- second intermediate species in hydrolytic Si–N bond scission aided by NH3 in Si(OH)3-NHSi(OH)3 (a molecular model of silicon nitride) in aqueous medium, 3 further explicit waters, etchant at 1 mol/L, associative path; at this point: adduct: ωB97M-V/SMD//B3LYP-D4 Si-N WBO (bond to leaving group) 0.38, IAO charge on the central Si atom 1.86 e, q_IAO(leaving N) -0.97 e
- a-InGaO (In:Ga = 2:1), O atom (bonded to 2 In and 1 Ga; 1.98 Å from the defect) at interstitial H (charge +1; as a hydroxyl; nearest metals In at 2.5 Å, In at 2.7 Å, Ga at 2.7 Å, In at 2.7 Å and In at 2.9 Å): DFT-r2SCAN (remark: not checked against measurements; a learned potential made the glass; without the cell's charged background, about 0.2 eV higher per unit of positive charge; with the core hole its sign may differ) O 1s binding energy shift in the initial-state approximation, relative to the O mean in the pristine film -0.28 eV, ΔEB(O 1s, initial state) with respect to the same site in the defect-free cell 0.39 eV
- amorphous In-Ga-Zn oxide (In:Ga:Zn = 1:4:1), Ga atom (bonded to 5 O at 1.89 to 2.06 Å), defect-free, quenched sample 3: r2SCAN with semicore states (remark: such values missed their lab check; a learned potential made the glass; the sign means little, as η is near 1) ⁷¹Ga quadrupolar coupling constant C_Q 13.9 MHz
- gas-phase ligand-exchange reaction NbBr5 + SiH2Cl2 → NbHBr4 + SiHBrCl2: CCSD(T)//ωB97X-D3(BJ) (remark: not checked against measurements) ΔrH(298 K) 11.0 kJ/mol
- germanium diffusion along the (11-21)[1-100] symmetric tilt grain boundary in hexagonal close-packed ruthenium: RPBE (remark: the same calculation in r2SCAN missed its lab check) ΔE for moving the solute from its most stable bulk Ru site to the segregation site (negative = downhill) -0.66 eV
- otherwise clean AlSb(110), reaction H2(g) + CH3* → H* + CH4(g) (exchange with a surface group; the molecule's H atom bonds to the surface group's C atom, and the rest of the molecule stays on the surface) at a surface Al atom, a neighbouring Sb bears H, 1.61 nm² cell: r2SCAN+rVV10 (remark: not checked against measurements) reactant adsorption energy (negative if bound) -0.09 eV, energy change on going from the separated reactants to the separated products 0.10 eV, reaction energy from separated reactants to separated products, best site found -0.18 eV, reaction energy to the adsorbed product state, referenced to the separated reactants, before desorption -0.11 eV, E_des (product) 0.21 eV
- wurtzite aluminum nitride, Ir at the Al position, net magnetization 1 μB (q = +1), 2 μB (q = 0): HISS mass-weighted atomic displacement between the relaxed +1 and 0 charge states 1.39 amu^½ Å, maximum displacement of any atom between the q = +1 and q = 0 geometries 0.12 Å
- hydroxylated monoclinic ZrO2(-111), with 4.5 bridging OH per nm², surface Zr atom (bonded to 6 O, and to Cl of the adsorbate; 1.6 Å below the adsorbate-free surface's top heavy atom; one of 2 alike) beside intact adsorbed BCl3, coverage 0.75 per nm²: r2SCAN+rVV10 (remark: a bond of the surface opens) smallest bonded Zr–O distance 2.00 Å, distance from Zr to its farthest bonded O neighbor 2.38 Å, r(Zr_surf–Cl_ads) 2.88 Å